Calculated properties

Crystal, Symmetry, Case, Functional, Remark, Result
Se1 Te3 W2, No. 11, -, vdW-DF2, -, theoretical band gap 0.63 eV
Pt1 Ru1 Ta2, No. 12, -, r2SCAN, -, formation energy -0.49 eV per atom
Co2 Ir1 Ni1(11-20) slab, No. 187, 7.8 Å thick film, HSE03, -, magnetic moment 1.42 μB per atom
F2 Mg1 Mn1 O8 P2 V1, No. 2, "neutral F vacancy (Vac(F)), pure-element reservoirs, 30-atom supercell", r2SCAN, -, formation energy 4.78 eV
Fe1 P1 Pd1(100) slab, No. 129, 7.2 Å thick film, r2SCAN, doubtful, spin polarisation near the Fermi level -34.77 %
Cu2 Pt2 Y1, No. 139, "neutral Pt-on-Cu antisite (Pt(Cu)), pure-element reservoirs, 25-atom supercell", PBEsol, -, formation energy -0.19 eV
zinc-blende SiGe, -, "Ru-on-Si substitution (Ru(Si)), sublattice concentration 1/16", PBEsol, -, substitution energy 1.49 eV
P1 Pd8 Si2(110) slab, No. 12, 3.9 Å thick film, PBEsol, -, work function 4.65 eV
Sc1 Se7 Y4, No. 8, -, rev-vdW-DF2, -, density of states within about 0.4 eV of the Fermi level 0.242 states/eV per atom
Hf1 O8 Sr6, No. 225, -, PBEsol, -, formation energy -3.04 eV per atom
Cu1 F1 Sr1 Te1, No. 129, -, HISS, -, theoretical widest gap near the Fermi level 2.910 eV; theoretical gap between filled and empty levels 2.910 eV
RbAgHgSe2, C2/m, "Mg substituting for Ag, 1 in 6", r²SCAN+rVV10, -, substitution energy -1.61 eV
Fe1 Pd1 Rh1, No. 129, -, HSE06, -, density of states within about 0.2 eV of the Fermi level 0.468 states/eV per atom; spin polarisation near the Fermi level -44.42 %; largest spin moment on one atom 3.594 μB
Ge1 Te2, No. 164, -, rVV10, -, volume 29.4 Å³ per atom
Pt1 Rh1 Sc1 Sn1, No. 119, -, r²SCAN+rVV10, -, density of states within about 0.4 eV of the Fermi level 0.421 states/eV per atom
Te4 Ti1(110) slab, No. 124, 18.2 Å thick film, WC, -, density of states within about 0.2 eV of the Fermi level 0.349 states/eV per atom